DFT results

When the (10-10) surface of Ti3Ru2Sn3 (P-62m) (12.6 Å film) is calculated with HSE06 (remark: doubtful: it includes the strain energy of another functional's geometry), the γ_surf is 1.79 J/m².
When the (110) surface of HfTiCu (P4/mmm) (8.6 Å film) is calculated with HSE06, the density of states within about 0.2 eV of the Fermi energy is 0.766 states/eV per atom.
When Zn on the Al site (Zn_Al) in Y3Ni6Al2 (Im-3m) (1 in 8) is calculated with r2SCAN, the substitutional energy is 0.57 eV.
We ran PBEsol on In2Al2P3Sb (Cm) and found that its volume per atom is 24.8 Å^3/atom.
We ran PET-OMat-S (machine-learned potential) on W substituting for Re (site 2 of 3) in Cs4Re6Se13 (C2/c) (1 in 12) and found that its substitutional energy is -0.29 eV.
We ran WC on TiMo2NbC4 (C2/m) and found that its density of states within about 0.2 eV of the Fermi energy is 0.274 states/eV per atom.
When Sr on the Ta site (Sr_Ta) (site 3 of 3) in TaSe2 (P-6m2) (1 in 16) is calculated with optPBE-vdW (remark: doubtful: it includes the strain energy of another functional's geometry), the substitutional energy is 1.48 eV.
We ran PBEsol on Ba on the Sr site (Ba_Sr) (8-fold site) in SrHfO3 (Cmcm) (1 in 8) and found that its substitutional energy is 0.07 eV.
We ran LDA on Te on the Br site (Te_Br) in AuSe6Br2 (P-1) (1 in 6) and found that its density of states within about 0.4 eV of the Fermi energy is 0.310 states/eV per atom.
When TaNbGa (Fmm2) is calculated with N12, the volume per atom is 16.8 Å^3/atom.
When Bi on the Se site (Bi_Se) (next to 4 Zn) in HgZn3Se2Te2 (P3m1) (1 in 8) is calculated with HSE06 (remark: doubtful), the total spin magnetic moment of the cell is 0.000 μ_B and the maximum spin magnetic moment on a single atom is 0.074 μ_B.
We ran MACE-MPA-0 (machine-learned potential) on Ru3IrS8 (R-3) and found that its bulk elastic modulus is 231 GPa.
When a neutral Al vacancy (V_Al) in CrAlSe3 (Cmc21) (30-atom cell) is calculated with rVV10, the total spin magnetic moment of the cell is 15 μ_B and the maximum spin magnetic moment on a single atom is 2.918 μ_B.
We ran r2SCAN on ThRh2B2C (I4/mmm) and found that its ΔEf is -0.77 eV atom⁻¹.
When Ni3AgCu4 (Pmm2) is calculated with LDA, the magnetization M is 0.00 μB per atom.
We ran PBEsol on a neutral Sn vacancy (14-fold site) in NbCo2Sn (Pmma) (32-atom cell, from the pure elements) and found that its formation energy is 2.74 eV.
We ran r²SCAN+SOC on Hf on the Sc site (Hf_Sc) in Y5Sc4In4 (P-1) (1 in 8) (remark: doubtful: it includes the strain energy of another functional's geometry) and found that its substitutional energy is 0.46 eV.
When NbRuRhAl (P4mm) is calculated with PET-OMat-S (machine-learned potential), the bulk elastic modulus is 206 GPa.
We ran r2SCAN on Pb2HgSnTeSe3 (Pm) and found that its volume per atom is 29.3 Å^3/atom.
When CaAuBiSe3 (P21/m) is calculated with PBEsol, the volume per atom is 24.6 Å^3/atom.
As measured, WO3 (P21/c) has a band gap of 2.75 eV. When WO3 (Pbcm) is calculated with r²SCAN+rVV10, the theoretical largest gap near EF is 1.665 eV and the theoretical energy gap between occupied and unoccupied states is 1.665 eV.
We ran MS-B86bl on Mn on the Fe site (Mn_Fe) in Nb2V3Fe (R-3m) (1 in 4) and found that its density of states within about 0.4 eV of the Fermi energy is 0.908 states/eV per atom.
We ran MACE-MPA-0 (machine-learned potential) on Sc5ZrIn4 (P4/mmm) (remark: doubtful: it relaxed to a cell whose proportions differ from the given one's by over 8%) and found that its volume per atom is 22.9 Å^3/atom.
We ran HSE06 on Y on the Sr site (Y_Sr) in SrLa2Ag (P4mm) (1 in 8) and found that its density of states within about 0.4 eV of the Fermi energy is 1.029 states/eV per atom.